First-principles data

| Compound | Symmetry | Case | Method | Remark | Result |
|---|---|---|---|---|---|
| gas-phase reaction SrEt2 → SrHEt + C2H4 | - | - | CCSD(T)//PBE0-D3(BJ) | not checked against measurements; the saddle lies below the separated products | H$_{TS}$ − H$_{reactants}$ at 298 K, single step 78.6 kJ mol⁻¹ |
| beta-Si$_3$N$_4$ | - | interstitial C, charge +2, Cs symmetry, local vibrational mode: the highest of 2, an asymmetric N-C-N stretch | r2SCAN | the structure may be metastable in r2SCAN | harmonic vibrational frequency shift on substituting ¹³C for the defect's ¹²C -27.0 cm-1 |
| HfZrO$_4$ | Pc | pair made of Zr-site Y and interstitial H, polar orthorhombic phase, Hf and Zr in alternate (001) planes, charge 0, atom: O with 1 Hf at 2.06 Å, 1 Zr at 2.08 Å and 1 Y at 2.15 Å, 2.1 Å from the defect | HSE06 ΔSCF on r2SCAN geometries | such values missed their lab check | oxygen 1s core-electron binding energy minus its value at the same site in the defect-free lattice -0.31 eV; O 1s core-level binding energy shift relative to the average over O sites in the perfect crystal -0.54 eV |
| SiFI2 adsorbed on Si-terminated hexagonal MoSi2(10-11) | - | - | RPBE//rev-vdW-DF2 | the same calculation in rev-vdW-DF2 missed its lab check; an adsorbate has partly split | formation energy ΔE$_f$ with respect to gaseous HF, SiH$_4$, HI and H$_2$ -2.41 eV |
| gaseous BH | - | name: boron monohydride | binary-encounter-Bethe (BEB) theory on Hartree-Fock orbitals with an ωB97M-V threshold | not checked against measurements | peak electron-impact total ionization cross section (TICS) 2.88 Å²; peak position of the electron-impact ionization cross section 58 eV |
| clean Cu(111) | - | O atom (bonded to H and C) of intact adsorbed acetic acid, surface coverage 1.14 nm⁻² | RPBE ΔSCF on r2SCAN+rVV10 geometries | - | O 1s core-level binding energy (CLBE, Fermi-level reference, aligned to one measured peak) 533.44 eV |
| half-monolayer (2×1) phase of O in triply coordinated sites on Mo(110) | - | surface Mo atom (bonded to O, H and 10 Mo; 1.2 Å below the adsorbate-free surface's top heavy atom; one of 2 alike) beside reacted SiH4 (split into SiH3 (on O) and H (on Mo)), surface coverage 0.89 nm⁻² | r2SCAN ΔSCF on r2SCAN+rVV10 geometries | its lab check passed, but had no case like this; other products may be lower | Mo 3d5/2 core-level binding energy (CLBE, Fermi-level reference, aligned to one measured peak) 228.05 eV; molybdenum 3d5/2 core-electron binding energy shift (ΔCEBE) from the same level in the substrate 0.15 eV; initial-state part of BE(Mo 3d5/2) − BE(substrate Mo 3d5/2) 0.28 eV; core-hole screening contribution to the Mo 3d5/2 BE shift relative to the substrate signal -0.13 eV |
| rutile GeO$_2$ | P4$_2$/mnm | diffusion of interstitial Ga, path: the lowest for long-range travel along one line, charge +3 | PBEsol | a rival form or path lies close; not checked against measurements | volume of migration, defined as +∂E$_m$/∂p -0.2 Å^3; slope of migration energy vs. tensile biaxial strain in the (001) plane -71 meV/%; strain coefficient of the migration energy under uniaxial tension along [100] -18 meV/% |
| elementary step Ta(C$_2$H$_5$)I$_4$(ads) + H(ads) → TaI$_4$(ads) + C$_2$H$_6$(ads) on the Al-terminated (110) surface of Al$_3$Ta | - | - | r2SCAN+rVV10//rev-vdW-DF2 | the same calculation in rev-vdW-DF2 missed its lab check | activation energy relative to the separately adsorbed reactants 0.74 eV |
| a free-standing (10-10) film of 6 cation layers cut from wurtzite (P63mc) ZnO | - | 2×1 cell, with 2 H2O taken up on each face per 34 Å² cell | r2SCAN on r2SCAN+rVV10 geometries | the same calculation in r2SCAN+rVV10 missed its lab check | surface energy (mean of both faces, relative to the crystal and free H2O at 0 K) -0.2 J m⁻²; energy of adsorption on the initially bare film, per H$_2$O (negative when energetically favoured) -1.390 eV |
| HfSiO4 | I41/amd | Si on Hf's site, charge +1, spin 1/2, about C1 symmetry | r2SCAN on HSE06 geometries | a lower, rearranged state exists | integrated spin density summed over all Hf sites -0.01 electrons; integrated spin density summed over all O sites 1.04 electrons; integrated spin density summed over all Si sites -0.02 electrons |
| bond scission in CH$_2$CCH* to give CH$_2$C* and CH* on the RhAl(110) facet | - | - | non-spin-polarized r2SCAN+rVV10//rev-vdW-DF2 in VASP | the same calculation in rev-vdW-DF2 missed its lab check; these minima needn't be the lowest | forward activation energy from the local minimum immediately preceding the transition state 1.130 eV; intrinsic reverse barrier from the local minimum adjoining the transition state on the product side 0.333 eV |
| unsupported 6-cation-layer ZrO$_2$ (-111) slab cleaved from the monoclinic P21/c phase | - | bare, doped with 1 Ti for Zr per 44 Å² cell, dopants in the outermost cation layer | PBEsol on r2SCAN+rVV10 geometries | the same calculation in r2SCAN+rVV10 missed its lab check | segregation energy ΔE$_{seg}$ with respect to the slab's middle layers (negative values favour segregation) -0.180 eV per Ti |
| an extra Cu atom in hydrogenated amorphous carbon (a-C:H) with 36% H | - | charge +1, Fermi level at mid-gap, mean over cells' lowest sites | PBEsol on r2SCAN geometries | not checked against measurements; the glass is a bond-switching model; the glass settled further in some cells | solution energy referenced to bulk Cu 2.12 eV; solution energy with a gas-phase Cu atom as reference -1.95 eV |
| MoO$_2$Cl$_2$ on mono-F-terminated Si(100)-(2×1), both dimer atoms carrying one F each | - | not dissociated, surface concentration 0.85E14 cm-2 | ωB97M-V//r2SCAN+rVV10 | not checked against measurements; a bond of the surface opens | adsorption energy E$_{ads}$ (negative = exothermic) -0.98 eV |
| interstitial O at the coincidence interface of tetragonal WSi2(110) with Ti-terminated TiN(111) | - | most stable interstitial site, one solute atom per 0.71 nm², matched at 4:9 surface cells, rotated by 0.2°, TiN strained by 1.2% and 0.4% | r2SCAN | not checked against measurements; an idealized interface, with no sites tried inside the TiN | segregation energy, E$_{seg}$, with the solute at an interstitial site in bulk WSi$_2$ as reference (negative for attraction) -4.12 eV |